Calculated properties

Task: estimate the MACE-MPA-0+D3(BJ) (machine-learned potential) result for tetragonal tantalum monoarsenide (TaAs) (#109).
Answer: E_f -0.56 eV per atom

Q: What does DFT-PBE give for N replacing O in anatase titania (#141) (under +2.4% of biaxial strain in the (001) plane, 12.5% N)?
A: The lattice constant a is 3.894 Å, the lattice constant c is 9.459 Å, the average distance from the dopant site to its 3 nearest neighbors is 2.021 Å and the relative change in mean atomic volume is 0.733 %.

Q: What does DFT (LDA) give for a neutral N self-interstitial in cubic germanium(IV) nitride (Ge3N4) (#220) (28-atom cell, Ge-rich) (remark: doubtful: it includes the strain energy of another functional's geometry)?
A: The defect formation energy is 4.12 eV.

Task: estimate the DFT-r2SCAN result for the (010) facet of orthorhombic In3AsSb2 (#44) (6.8 Å film).
Answer: ionisation energy 4.97 eV

Task: estimate the DFT (LDA) result for epsilon-tantalum mononitride (#189).
Answer: E_f -1.81 eV per atom
Measurements on TaN (phase not stated) find a formation enthalpy of -58.2 kcal/mol (298 K).

Task: estimate the HSEsol result for the (110) facet of periclase (magnesia) (11.9 Å film).
Answer: ionisation energy 5.56 eV
Experiment gives MgO (Fm-3m) an ionisation energy of 6.7 eV (MIES).

Task: estimate the PBE+D3(BJ) result for a neutral O interstitial in NbWS4 (P-6m2) (24-atom cell).
Answer: largest displacement magnitude among host-lattice atoms 0.340 Å

Q: What does DFT-PBE give for a (110) film of RhPd (about 8 Å thick ({100} on the underlying cubic axes), with Ag for the outermost Pd)?
A: The workfunction is 4.92 eV.

Task: estimate the DFT-PBE result for the (010) facet of orthorhombic TiGeO4 (#65) (13.0 Å film).
Answer: ionisation energy 7.75 eV

Task: estimate the PBE+D3(BJ) result for a 2D form of monoclinic Bi2BrI5 (#8) (2 layers) (remark: doubtful).
Answer: ionisation energy 6.48 eV

Q: What does DFT-r2SCAN give for a (11-20)-oriented film of chromium diboride (CrB2) (about 7 Å thick)?
A: The net magnetization is 0.39 μB per atom.

Task: estimate the DFT-PBEsol result for the (100) facet of tetragonal FeCoNi (#107) (4.9 Å film).
Answer: workfunction 4.55 eV

Q: What does DFT (LDA) give for the (010) facet of orthorhombic IrPtSi2 (#26) (18.1 Å film)?
A: The density of states within about 0.2 eV of the Fermi energy is 0.175 states/eV per atom.

Q: What does DFT-PBEsol give for orthorhombic PdNiSi2 (#31)?
A: The isotropic shear modulus μ (Hill approximation) is 73.32 GPa and the VRH-averaged elastic modulus E is 193.2 GPa.

Q: What does DFT-PBE give for the (100) facet of monoclinic InAlO3 (#12) (6.3 Å film) (remark: doubtful: it includes the strain energy of another functional's geometry)?
A: The surface formation energy is 0.33 J/m^2.

Task: estimate the DFT-PBE result for the (110) facet of half-Heusler TaCoSb (6.3 Å film).
Answer: mean nearest-neighbour distance 2.520 Å, film thickness (nucleus to nucleus) 4.616 Å and shortest interatomic distance 2.451 Å